Calculated properties

[r2SCAN+rVV10] antifluorite Na2Te: bulk modulus = 22 GPa
[DFT-PBE] IrNbSi [#62]: bulk modulus = 245 GPa
[DFT-PBE] Al3Ni5 [#65]: bulk modulus = 169 GPa
[DFT-PBE] Zn2CoO4 [Imma]: bulk modulus = 160 GPa